Computed values

When Be2Zn3CdSe3STe2 in P1 is calculated with DFT-HSE06, the calculated band-gap energy is 2.4 eV.